Computed values

tetragonal Mg2Y [I41/amd, tetragonal], Lu at the Y position, 1 of 8 replaced / vdW-DF2 / electronic DOS in a window of about ±0.4 eV centered on the Fermi energy 0.979 states/eV per atom
rhombohedral Cl6LuNa3 [R-3, rhombohedral] / PBEsol / CBM effective mass 0.41 m₀
hexagonal Co3Si2Zr [P6/mmm, hexagonal], neutral interstitial C atom, 36-atom supercell, elemental reference states / MACE-MPA-0 (machine-learned potential) / energy of formation 1.40 eV
4Hb-S2Ta [P63/mmc, hexagonal], Sb at the S position (site 1 of 2), 1 of 24 replaced / optB88-vdW (remark: doubtful: it includes the strain energy of another functional's geometry) / ΔE_sub 2.34 eV